DFT results

VMoSiO5 (C2/c) / r2SCAN+U / energy above competing phases: -11 meV/atom
Ba2AuAs (Fm-3m) / r2SCAN meta-GGA (remark: with spin-orbit coupling) / energy above competing phases: 36 meV/atom
NiFe2O4 (Ima2) / r2SCAN+U / energy above competing phases: 24 meV/atom
Li8Mn3Si4O15 (Cm, no. 8) / r2SCAN+U / energy above competing phases: 50 meV/atom
Cs3Ag3Bi2 intermetallic (C2/m, no. 12) / r2SCAN meta-GGA (remark: with spin-orbit coupling) / energy above competing phases: 54 meV/atom
Sc2GaTiO6 (scandium gallium titanium oxide) (Pna2_1, no. 33) / r2SCAN+U / energy above competing phases: 61 meV/atom
Zn3SnSe5 (P3m1) / r2SCAN+rVV10 / energy above competing phases: 19 meV/atom
GaSnSb (gallium tin antimonide) (P6_3mc, no. 186) / r2SCAN+rVV10 / energy above competing phases: 44 meV/atom / cohesive energy: 3.19 eV/atom / states at Fermi level: 0.02 per eV per atom
BiMnO2F (Cm, no. 8) / r2SCAN+rVV10 / energy above competing phases: 105 meV/atom
HgGaTeSeI (Cm) / r2SCAN+rVV10 / energy above competing phases: 41 meV/atom
Eu3Dy2Si3 (europium dysprosium silicide) (I4/mcm, no. 140) / r2SCAN meta-GGA / energy above competing phases: 17 meV/atom / states at Fermi level: 0.60 per eV per atom
Sc3ZrN (scandium zirconium nitride) (P6_3/mmc, no. 194) / r2SCAN meta-GGA / energy above competing phases: 30 meV/atom / cohesive energy: 5.37 eV/atom / states at Fermi level: 0.66 per eV per atom
CoPdGe (cobalt palladium germanide) (Cmcm, no. 63) / r2SCAN meta-GGA / energy above competing phases: 96 meV/atom / cohesive energy: 4.43 eV/atom / states at Fermi level: 0.32 per eV per atom